Crystal, Symmetry, Method, Remark, Result
TiFeAl, Cmcm, PBEsol, -, maximum local magnetic moment 1.32 Bohr magnetons; magnetisation μ0M 0.25 T; magnitude of the spin polarisation of the Fermi-level density of states 1 %; magnetic energy difference ΔE = E_other − EFM (lowest-energy other order) 8 meV per magnetic atom
Ho2CrO2S4, P-1, r2SCAN+rVV10, 4f moments left out; the magnetic order is undecided, maximum local magnetic moment 2.78 Bohr magnetons; magnetisation μ0M 0.19 T; magnetic energy difference ΔE = E_other − EFM (lowest-energy other order) 0.0 meV per magnetic atom